Within DFT (PBE), Pb2ZrSnO6 (space group Pmm2) (+1.5% uniaxial strain along [100], other dimensions held) is found to have a me* of 0.37 m_0.

Within DFT (PBE), KMgLaWO₆ (space group F4̄3m) is found to have a me* of 1.20 m_0.

Within DFT (PBE), Ga₆AlInP₈ (space group Pm) (uniaxial [010] strain of +1.6%, laterally clamped) is found to have a me* of 0.11 m_0.

cubic LaAlO₃ (+1% uniaxial strain parallel to [110]) was studied in SCAN, where its me* equals 0.55 m_0.

Al₆P₅N (space group P31m) was studied in DFT (PBEsol), where its me* equals 0.38 m_0.

Within DFT (PBE), ZnCdTa2O7 (space group Imma) is found to have a me* of 0.31 m_0.

Sn₅MgO₆ (space group P4mm) ((001) biaxial strain, ε = +1.5%) was studied in rev-vdW-DF2, where its me* equals 0.39 m_0.

Within rev-vdW-DF2, ZnSnO2 (space group P4mm) is found to have a me* of 0.34 m_0.

Within SCAN, GaBN2 (space group P3m1) is found to have a me* of 0.36 m_0.

Within DFT (PBEsol), Ta₃NbN₄ (space group C2) (+2.25% shear, axes [010] and [100]) (remark: doubtful) is found to have a me* of 0.49 m_0.

Within DFT (PBE), PdZnP₄ (space group Pc) (-2% uniaxial strain parallel to [001]) is found to have a me* of 0.29 m_0.

Within DFT (PBEsol), NaBiS₂ (space group R3̄m) ((0001) biaxial strain, ε = +0.8%) is found to have a me* of 0.24 m_0.

Within DFT-LDA, WMo3O12 (space group Pm) is found to have a me* of 0.84 m_0.

WMo3Te8 (space group Imm2) (at 4.5 GPa) was studied in r2SCAN+rVV10 (remark: doubtful), where its me* equals 0.42 m_0.

Within DFT (PBE), MgZn₂Se₃ (space group P3m1) is found to have a me* of 0.12 m_0.

Ga₃B₂N₅ (space group I4̄m2) (+1.5% shear, axes [001] and [110]) was studied in r2SCAN meta-GGA, where its me* equals 0.34 m_0.

A freestanding sheet of Sn₃Se₄S₂ (+2% in-plane uniaxial strain perpendicular to the shortest lattice vector, other dimensions fixed) was studied in r2SCAN meta-GGA, where its me* equals 0.35 m_0.

Within optB88-vdW, WMoS₄ (space group P6̄m2) ((0001) biaxial strain, ε = +1.5%) is found to have a me* of 0.67 m_0.

Na₆CdI₈ (space group Fm3̄m) was studied in PBE+D3, where its me* equals 0.43 m_0.

Within DFT-LDA, AlTaO₄ (space group Cmc2₁) (-3% uniaxial strain parallel to [001]) (remark: doubtful) is found to have a me* of 2.23 m_0.

W₃MoTe₈ (space group Imm2) was studied in rev-vdW-DF2 (remark: doubtful), where its me* equals 0.45 m_0.

Within r2SCAN meta-GGA, Sn5Ge3O8 (space group Imm2) is found to have a me* of 0.26 m_0.

AuScF4 (space group R-3m) was studied in revPBE, where its me* equals 0.74 m_0.

Within DFT-LDA, BaCdAsF (space group P4/nmm) (uniaxial [001] strain of +3%, laterally clamped) is found to have a me* of 0.24 m_0.

Within mBJ, orthorhombic Ag2SO4 (space group Fddd) (-3% biaxial strain in the (100) plane) is found to have a me* of 0.55 m_0.

half-Heusler HfPtGe (space group F4̄3m) was studied in rSCAN, where its me* equals 0.99 m_0.

zinc blende BP (space group F4̄3m) was studied in DFT (PBE), where its me* equals 0.31 m_0. When it is measured, the electron mass is 0.67 m_e (zincblende, 300 K).

Within r2SCAN+D4, Mg₂ZnO₃ (space group P3̄m1) (+1.6% uniaxial strain parallel to [0001]) is found to have a me* of 0.34 m_0.

ZnCr₂O₄ (space group I4₁/amd) ((001) biaxial strain, ε = +2.25%) was studied in DFT-LDA, where its me* equals 0.83 m_0.

ScGa₄Al₃N₈ (space group Pm) was studied in DFT (PBEsol), where its me* equals 0.25 m_0.

YSc₂In₃N₆ (space group C2/m) ((010) biaxial strain, ε = +0.5%) was studied in PW91 (remark: doubtful), where its me* equals 0.21 m_0.

HgCd2Zn2S5 (space group R3m) (+2% biaxial strain in the (0001) plane) was studied in DFT (PBE), where its me* equals 0.10 m_0.